Simulation summary

A (111)-oriented surface of cubic Ni2FeGa (Fm-3m, No. 225) (terminated by Fe over Ni) was studied in r2SCAN, where its workfunction equals 3.70 eV.

Within r2SCAN, electron self-trapping in orthorhombic BaSbO2Cl (Cmcm, No. 63) is found to have an EST of 0.28 eV, a level position below the CBM of 1.79 eV, a lattice deformation energy of 1.51 eV and an activation energy for hopping of 0.11 eV.

Within r2SCAN+rVV10, the V_Zn^0 defect in tetragonal AgZn2AlTe4 (I-42m, No. 121) (Zn-rich limit) is found to have a formation energy of the unrelaxed defect of 2.58 eV and a change in net magnetic moment of 0.0 μB.

Within r2SCAN+rVV10, a (001)-oriented surface of monoclinic NbS2Cl2 (C2/m, No. 12) (terminated by S over 2 Cl, S and 2 Nb) is found to have a specific surface energy of 0.13 J/m2.

Within r2SCAN with HSE06 band edges, the V_Zn defect in cubic Cd3ZnS4 (P-43m, No. 215) (remark: further charges may be stable) is found to have an emission linewidth at 300 K for electron capture by the -1 charge state of 0.42 eV.

Within HSE06, the (10-11) surface of SrAg2Te2 (P-3m1) (ending in Ag over Te, from the bulk band edges) is found to have an ionization energy of 4.73 eV.

A (101)-oriented surface of orthorhombic PbGaO(BO3) (Pnma, No. 62) (terminated by O over B, Pb, 2 O, Pb and O, from the bulk band edges) was studied in HSE06, where its E_vac − E_CBM equals 3.08 eV.

Within r2SCAN with HSE06 band edges, the F_i defect in monoclinic lithium tetrafluoroaurate (C2/c, No. 15) (in the growth limit that most favours this defect) is found to have a midgap formation energy of 1.81 eV.